Computed values

Compound, Space group, System, Theory, Work function [eV]
MgY4Zn2Al (10-10), R-3m, 4.4 Å thick film, HSEsol, 3.31